Simulation summary

We ran r2SCAN meta-GGA on a neutral germanium vacancy (site 2 of 5) in Ge5Si5C2 [P1] (48-site supercell, all Δμ = 0 relative to the elemental phases) and found that its energy of formation is 1.17 eV.

When a neutral Ga-on-Sb antisite in Ca4GaSb [P4/mmm] (24-atom cell, from the pure elements) is calculated with HSE06 hybrid DFT (remark: doubtful: it includes the strain energy of another functional's geometry), the energy of formation is 2.75 eV.

When a neutral strontium interstitial in Sr3Pd4Sb4 (strontium palladium antimonide) [Pmmm] (33-site supercell, all Δμ = 0 relative to the elemental phases) is calculated with DFT (PBEsol), the energy of formation is 0.90 eV.

When a neutral La-on-Ag antisite in La2AgGa2 [C2/m] (30-atom cell, from the pure elements) is calculated with SevenNet-0 (machine-learned potential), the energy of formation is 0.79 eV.

We ran PET-OMAD-S (machine-learned potential) on a neutral titanium vacancy in MgTi2Rh3 intermetallic [P4/mmm] (24-site supercell, all Δμ = 0 relative to the elemental phases) and found that its energy of formation is 2.33 eV.

We ran HSE06 hybrid DFT on neutral interstitial hydrogen in Y2LuAlO6 (yttrium lutetium aluminum oxide) [R-3] (30-site supercell, all Δμ = 0 relative to the elemental phases) (remark: doubtful: it includes the strain energy of another functional's geometry) and found that its energy of formation is 3.02 eV.

When a neutral aluminum vacancy in In2Al2NP3 [Pmm2] (32-site supercell, all Δμ = 0 relative to the elemental phases) is calculated with r2SCAN meta-GGA (remark: doubtful), the energy of formation is 5.68 eV.

When a neutral molybdenum vacancy in Zr2WMoC4 (zirconium tungsten molybdenum carbide) [P2/m] (32-site supercell, all Δμ = 0 relative to the elemental phases) is calculated with DFT (PBEsol), the energy of formation is 4.76 eV.

We ran HSE06 hybrid DFT on a neutral magnesium vacancy (site 1 of 2) in Mg3Pd12Ag intermetallic [P4/mmm] (32-site supercell, all Δμ = 0 relative to the elemental phases) (remark: doubtful: it includes the strain energy of another functional's geometry) and found that its energy of formation is 3.56 eV.

We ran HSE06 hybrid DFT on neutral hafnium on the ruthenium site in Hf2RuGe2 (hafnium ruthenium germanide) [P4/mbm] (30-site supercell, all Δμ = 0 relative to the elemental phases) (remark: doubtful: it includes the strain energy of another functional's geometry) and found that its energy of formation is 2.46 eV.

We ran r²SCAN+rVV10 on a neutral oxygen vacancy (site 1 of 2) in CaBi2O6 (calcium bismuth oxide) [P42/mnm] (36-site supercell, all Δμ = 0 relative to the elemental phases) (remark: doubtful: it includes the strain energy of another functional's geometry) and found that its energy of formation is 1.51 eV.

When a neutral Pd-on-Sb antisite in Pd3Sb2S2 [I213] (28-atom cell, from the pure elements) is calculated with MS1 (remark: doubtful: it includes the strain energy of another functional's geometry), the energy of formation is 1.20 eV.

We ran r2SCAN meta-GGA on a neutral O interstitial in Ti6NiBi2 [P31m] (27-atom cell, from the pure elements) and found that its energy of formation is -4.21 eV.

We ran r2SCAN meta-GGA on a neutral barium interstitial in NaBa4B3N6 [Im-3m] (28-site supercell, all Δμ = 0 relative to the elemental phases) and found that its energy of formation is 5.51 eV.

When neutral magnesium on the silicon site (site 1 of 2) in Mg2Si (magnesium silicide) [P-62m] (magnesium-rich, 54 atoms/cell) is calculated with HSE06 hybrid DFT (remark: doubtful: it includes the strain energy of another functional's geometry), the energy of formation is 2.01 eV.

When a neutral aluminum vacancy (next to 12 Al, 1 La and 1 Rh) in LaRhAl11 intermetallic [P-1] (26-site supercell, all Δμ = 0 relative to the elemental phases) is calculated with r²SCAN-L (remark: doubtful: it includes the strain energy of another functional's geometry), the energy of formation is 0.72 eV.

We ran r²SCAN+rVV10 on neutral sulfur on the tin site in Sn2Pt2SSe7 [P1] (36-site supercell, all Δμ = 0 relative to the elemental phases) and found that its energy of formation is 2.61 eV.

We ran DFT-LDA on neutral magnesium on the tin site (site 1 of 2) in MgSn2ZnO4 (magnesium tin zinc oxide) [Pm] (32-site supercell, all Δμ = 0 relative to the elemental phases) (remark: doubtful: it includes the strain energy of another functional's geometry) and found that its energy of formation is -2.20 eV.

We ran r²SCAN+SOC on a neutral scandium vacancy in LaY2ScP4 (lanthanum yttrium scandium phosphide) [P2/m] (32-site supercell, all Δμ = 0 relative to the elemental phases) and found that its energy of formation is 6.94 eV.

When a neutral Hf vacancy (6-fold site) in Hf2Pd [Fd-3m] (24-atom cell, Pd-rich) is calculated with DFT (PBEsol), the energy of formation is 1.74 eV.

We ran vdW-DF on a neutral Sc-on-Co antisite in Sc5Co2Ag [Fmmm] (32-atom cell, from the pure elements) (remark: doubtful: it includes the strain energy of another functional's geometry) and found that its energy of formation is 2.45 eV.

When neutral gallium on the nickel site (site 2 of 5) in CrNi14Ga intermetallic [P4/mmm] (32-site supercell, all Δμ = 0 relative to the elemental phases) is calculated with DFT (PBEsol), the energy of formation is -1.32 eV.

When a neutral lanthanum vacancy in SrLaRu2Si2 (strontium lanthanum ruthenium silicide) [P4mm] (24-site supercell, all Δμ = 0 relative to the elemental phases) is calculated with HSE06 hybrid DFT (remark: doubtful: it includes the strain energy of another functional's geometry), the energy of formation is 2.81 eV.

We ran PET-OMat-S (machine-learned potential) on a neutral Se vacancy (site 1 of 3) in Zn3Se2Te [C222] (24-atom cell, from the pure elements) and found that its energy of formation is 3.22 eV.

When neutral interstitial neon in LiBaAlF6 (lithium barium aluminum fluoride) [P312] (27-site supercell, all Δμ = 0 relative to the elemental phases) is calculated with r2SCAN meta-GGA, the energy of formation is 0.45 eV.

We ran BEEF-vdW on a neutral cerium vacancy (17-fold site) in Ce5Fe2B6 (cerium iron boride) [R-3m] (52-site supercell, all Δμ = 0 relative to the elemental phases) (remark: doubtful: it includes the strain energy of another functional's geometry) and found that its energy of formation is 1.83 eV.

When neutral ruthenium on the niobium site (next to 4 Nb and 4 Ru) in Nb3Ru intermetallic [P4/mmm] (ruthenium-rich, 32 atoms/cell) is calculated with PET-MAD-S 1.6 (machine-learned potential), the energy of formation is 0.23 eV.

When a neutral cesium vacancy (14-fold site) in Cs5CuBi2 intermetallic [R-3m] (32-site supercell, all Δμ = 0 relative to the elemental phases) is calculated with r2SCAN meta-GGA, the energy of formation is 0.70 eV.

We ran PET-MAD-S 1.6 (machine-learned potential) on a neutral rhodium interstitial in Y3IrRhPtZn3 [P3] (27-site supercell, all Δμ = 0 relative to the elemental phases) and found that its energy of formation is 1.69 eV.

When a neutral Zn vacancy (next to 3 Se and 1 Te) in Zn4Se3Te [Amm2] (32-atom cell, from the pure elements) is calculated with r²SCAN+D3(BJ), the energy of formation is 3.05 eV.

We ran SG4 on a neutral Y-on-Rh antisite (site 1 of 3) in Y6RuRh5 [Cmmm] (36-atom cell, from the pure elements) (remark: doubtful: it includes the strain energy of another functional's geometry) and found that its energy of formation is 2.41 eV.

We ran r²SCAN+SOC on a neutral Ta vacancy (9-fold site) in Ta3Cu2 [I4/mmm] (25-atom cell, Cu-rich) (remark: doubtful: it includes the strain energy of another functional's geometry) and found that its energy of formation is 2.87 eV.